Calculated properties

| formula | space group | case | theory | remark | result |
|---|---|---|---|---|---|
| amorphous Ga-Zn oxide (Ga:Zn = 1:1) | - | O atom (bonded to 2 Ga and 1 Zn at 1.83 to 1.96 Å), defect-free, quenched sample 3 | HSE06 on r2SCAN geometries | such values missed their lab check; a learned potential made the glass | C_Q(¹⁷O) 5.55 MHz |
| α-cristobalite SiO2(101) with 4.9 F per nm² | - | N atom (in C2H6N; bonded to 2 C, and to Si of the surface) of reacted Zr(NMe2)4 (split into C6H18FN3Zr (with F from the slab, on O and Si) and C2H6N (on Si)), coverage 0.61 per nm² | HSE06 ΔSCF on r2SCAN+rVV10 geometries | not checked against measurements; other products may be lower | ΔEb(N 1s) vs. gas-phase Zr[N(CH3)2]4 (N bonded to 2 C and Zr) 2.36 eV |
| SnO₂ glass | - | one N2 molecule, at one cell's lowest site, centred 2.13 Å from the nearest atom of the undisturbed glass, closest contact N to Sn 2.26 Å | r2SCAN on r2SCAN+rVV10 geometries | not checked against measurements; a learned potential made the glass; for the intact gas, which may also react with the glass | insertion energy (from the gas phase, negative when bound) 2.35 eV |
| product adduct in the gas-phase ligand-exchange reaction of InH₂Cl with AlH₃ to give InH₃ and AlH₂Cl | - | singlet | ωB97M-V//ωB97X-D3(BJ) | not checked against measurements | enthalpy minus the summed enthalpies of the isolated reactants, all at 298 K -142.1 kJ/mol |
| amorphous 1:4:1 indium-gallium-zinc oxide | - | Ga atom (bonded to 4 O; 2.31 Å from the defect) at an O vacancy (charge +2; the missing O was bonded to 3 Ga; nearest metals Ga at 1.7 Å, Ga at 2.3 Å, Ga at 2.3 Å, Ga at 3.4 Å and Ga at 3.6 Å) | HSE06 on r2SCAN geometries | such values missed their lab check; a learned potential made the glass | ⁷¹Ga quadrupole coupling constant (C_Q) 20.9 MHz |
| V_Ga near the Si₃N₄/Al₀.₂₅Ga₀.₇₅N interface on the polar faces of Al₀.₂₅Ga₀.₇₅N | - | 3.2 Å into the Al0.25Ga0.75N from interface 1, the metal face, (0001), of Al0.25Ga0.75N against Si3N4, at a site bonded to 4 N | r²SCAN | one site in one model; the defect moves or rebonds away from this site; the same calculation in HSE06 missed its lab check | defect transition level (+3/0) above EV of Al₀.₂₅Ga₀.₇₅N 0.25 eV |
| gas-phase addition Mo((CH₃)₃CN)2(N(CH₃)₂)2 + CH₃OH -> Mo((CH₃)₃CNH)((CH₃)₃CN)(N(CH₃)₂)2(CH₃O) | - | - | transition-state theory with Eckart tunneling on PW6B95-D3(BJ)//ωB97X-D3(BJ) | not checked against measurements; may be far slower at low pressure | log10(k∞/cm³ molecule⁻¹ s⁻¹) at 100 °C -22.4; log10(k∞/cm³ molecule⁻¹ s⁻¹) at 200 °C -21.1; log10(k∞/cm³ molecule⁻¹ s⁻¹) at 300 °C -20.1; log10(k∞/cm³ molecule⁻¹ s⁻¹) at 400 °C -19.4 |
| uncovered (110) surface of TiO₂ in the rutile structure | - | reaction Ti* + 4 CH3SH(g) → Ti vacancy holding 4 H + Ti(SCH3)4(g) at a top Ti atom (originally bonded to 5 O), 1.15 nm² cell | RPBE//r2SCAN+rVV10 | r2SCAN+rVV10 missed its lab check on which materials etch; sensitive to the slab's thickness | energy of the overall reaction per atom removed 1.16 eV |
| tantalum trialuminide | I4/mmm, no. 139 | D022 structure, in biaxial tension in (001), equal strains in the plane, free along its normal | GGA-PBEsol | - | average in-plane true stress at 12% biaxial strain 21.2 GPa; average in-plane true stress at 13.2% biaxial strain 21.6 GPa; average in-plane true stress at 14% biaxial strain 21.4 GPa; average in-plane true stress at 15% biaxial strain 20.7 GPa; average in-plane true stress at 16% biaxial strain 19.9 GPa |
| a shorted capacitor of polar (Pca21) ZrO2 (001) between W(110) electrodes | - | 8 cation planes thick, bcc W strained to fit the film, abrupt single-domain model, polarization counted from cubic fluorite, with 1/2 F added for each outermost cation at its top interface, at the top electrode | RPBE on r2SCAN+rVV10 geometries | the same calculation in r2SCAN+rVV10 missed its lab check; includes any change in the interface's bonding | change in the interfacial barrier EC − EF on ferroelectric switching (P away from minus toward the electrode) -0.43 eV |
| F₂ on a-HfO₂ with 6.7 F per nm² | - | coverage 0.84 per nm², reacted: split into 2 × F (on Hf), 1 F-F bond opened | ωB97M-V//r2SCAN+rVV10 | not checked against measurements; one small patch, and a learned potential made the glass; the surface is metastable, as it has a lower form; other products may be lower | adsorption energy with surface reaction, referenced to the gas-phase molecule (exothermic negative) -3.97 eV |
| Ru(0001)-(2×2)-O (hcp hollow, 1/4 ML) | - | band of the Pt-C stretch of CH3 bonded to Pt (one mode per cell) at the reacting site after the step Pt(MeCp)Me3 → Pt(MeCp)Me2* + Me*, 1.0 nm² cell | GGA-PBEsol | the product may have lower forms | mean bond length ⟨r⟩ of the stretching bonds 2.076 Å |
| elementary step Hf(NH₂)Br₃* → Hf(NH₂)Br₂* + Br* at the Hf/N-terminated (100) surface of HfN | - | - | harmonic transition-state theory on rev-vdW-DF2 | this method missed its lab check on barriers | log10(kf/s⁻¹) at 200 °C 3.0; log10(kf/s⁻¹) at 300 °C 4.7; log10(kf/s⁻¹) at 400 °C 5.9; log10 of the site-normalized backward rate constant in s⁻¹ at unit coverages, 300 °C 10.3 |
| bare amorphous Al2O3 | - | Zn atom (in C2H5Zn; bonded to C, and to 2 O of the surface) of reacted ZnEt2 (split into C2H5Zn (on O) and C2H5 (on Al)), coverage 0.90 per nm² | PBEsol ΔSCF on r2SCAN+rVV10 geometries | its lab check passed, but had no case like this; one small patch, and a learned potential made the glass; its calibration, in a metal, may not carry over; other products may be lower | Zn 2p3/2 core-level binding energy (CLBE, from the surface's pre-adsorption vacuum level, aligned to one measured peak) 1027.71 eV |
| zinc-blende ZnSe | - | substitutional bismuth on the zinc site | r²SCAN | - | no. of unpaired electrons for defect charge +1 0.0; no. of unpaired electrons for defect charge 0 1 |
| monoclinic ZrO2 | P21/c | F on O's site next to Hf on Zr's site, charge 0, spin 1/2, on the O site with 3 Zr at a mean 2.09 Å, about C1 symmetry, nucleus: Hf with 6 O at 2.04 to 2.24 Å and 1 F at 2.12 Å, part of the defect, 4.18 Å from the atom with the most spin | HSE06 | hardly checked against measurements for such a metal; the isotropic part lacks core polarization | hafnium-177 hyperfine interaction tensor eigenvalue closest to zero -0.51 MHz; intermediate-magnitude principal value of the ¹⁷⁷Hf hyperfine tensor -0.57 MHz; ¹⁷⁷Hf principal hyperfine coupling constant (largest in magnitude) -0.72 MHz |
| adsorbed HCOO on the rhodium (111) surface already bearing 1.9 methylcyclopentadienyl groups per square nanometer | - | 1.57 nm² cell | RPBE//rev-vdW-DF2 | the same calculation in rev-vdW-DF2 missed its lab check on clean surfaces; the clean surface's cell may differ in width | change in adsorption energy relative to the clean surface (positive = weaker binding) 0.04 eV |
| (101̄0) surface of GaN, capped with one NH₂ per top-layer Ga and one H per top-layer N, in which 1.0 NH₂ per nm² have been replaced by Br | - | reaction NH2(surface) + HBr(g) → Br(surface) + NH3(g), 0.99 nm² cell | rev-vdW-DF2//r2SCAN+rVV10 | not checked against measurements | average ΔE of reaction over the coverage range from zero to the present coverage -1.14 eV |
| amorphous 10:1:1 indium-gallium-zinc oxide | - | O atom (bonded to 4 In; 2.98 Å from the defect) at an O vacancy with one H 2.1 Å away (charge -1; as H on metal; the missing O was bonded to 3 In and 1 Zn; the metals nearest to the vacant site are In at 1.6 Å, In at 1.8 Å, Zn at 2.4 Å, In at 2.8 Å and In at 3.5 Å) | LAK on r2SCAN geometries | such values missed their lab check; a learned potential made the glass; it may ionize in a larger cell; metals trap two of the electrons, and in HSE06 such forms are almost never as stable as charge +1; the sign means little, as η is near 1 | C_Q(¹⁷O) -1.35 MHz |
| ferroelectric Pca2_1 Hf₀.₅Zr₀.₅O₂(001) film sandwiched between W(110) electrodes under short-circuit conditions | - | 8 cation planes thick, ordered alloy, bcc W strained to fit the film, abrupt single-domain model, polarization counted from cubic fluorite, with 1/6 O added for each outermost cation at its top interface, polarized toward the top interface | r2SCAN+rVV10 | not checked against measurements | top-contact Schottky barrier for electrons minus that of the stoichiometric contact -0.05 eV |
| Pd2Si | P-62m | Bi on Pd's site, the lowest of the inequivalent sites | r²SCAN | not checked against measurements | solution energy of Bi relative to bulk Bi and bulk Pd 2.43 eV |
| polar orthorhombic (Pca21) Hf₀.₅Zr₀.₅O₂ with Sc on 12.5% of the cation sites and compensating vacancies on 3.12% of the O sites | - | (001) film at -2% biaxial strain, one quasi-random Hf14Zr14Sc4O62 cell, uniform polarization reversal with oxygen crossing the cation planes, through Pbcm | r2SCAN+rVV10 | the polar phase is strongly distorted | saddle-point volume per cation site 32.51 Å^3; calculated VBM–CBM gap (at the transition state) 3.56 eV |
| amorphous In-Ga oxide (In:Ga = 2:1) | - | In atom (bonded to 4 O and 1 H; to 5 O without the defect; 1.82 Å from the defect) at an O vacancy with one H 4.3 Å away (charge -1; as H on metal; the missing O was bonded to 2 In and 1 Ga; the metals nearest to the vacant site are In at 1.8 Å, In at 2.0 Å, In at 2.2 Å, In at 2.3 Å and In at 3.8 Å) | LAK on r2SCAN geometries | such values missed their lab check, which had only other elements; a learned potential made the glass; it may ionize in a larger cell; metals trap two of the electrons, and in HSE06 such forms are almost never as stable as charge +1 | QCC C_Q for In-115 -136 MHz |
| gas-phase dissociative ionization e⁻ + SbMe2(SMe) → SbMe2 + SMe⁺ (rearranged) + 2 e⁻ | - | - | CCSD(T)//ωB97X-D3(BJ) | not checked against measurements | reaction threshold energy from thermochemistry at 0 K 10.42 eV |